* AlPt₂ [Pmma], -1.5% biaxial strain in the (001) plane: PBEsol mean density of states in a window of roughly ±0.4 eV centred on E_F 0.231 states/eV per atom, strain energy per atom 8.353 meV per atom, mean in-plane normal stress in the tension-positive convention -6.200 GPa
* B₅AlP₅As [P3m1], -1.5% uniaxial strain along [11-20]: vdW-DF-cx mean density of states in a window of roughly ±0.4 eV centred on E_F 0.111 states/eV per atom
* Nb2Sn3Ge [Fdd2]: r²SCAN mean density of states in a window of roughly ±0.4 eV centred on E_F 0.488 states/eV per atom
* In₂Co [Fddd], at 7.5 GPa: HSE06 mean density of states in a window of roughly ±0.4 eV centred on E_F 0.427 states/eV per atom